| Compound | Case | Functional | Remark | Tensile surface stress along the 5.06 Å in-plane lattice vector (compression negative) [N/m] | Surface stress σ$_{s}$ perpendicular to the 5.06 Å cell vector (negative if compressive) [N/m] | abs. shear surface stress (along the 5.06 Å cell axis) [N/m] |
|---|---|---|---|---|---|---|
| polar o-phase (Pca21) Hf$_{0.5}$Zr$_{0.5}$O$_{2}$ (010) film with 4 layers of metal ions and vacuum on both sides | polarization along c, alternating Hf and Zr planes, 2 O per 27 Å² cell on each surface replaced by 2 F each | r2SCAN+rVV10 | not checked against measurements; it may have no barrier to the lower form; only metastable | 0.39 | 1.51 | 0.18 |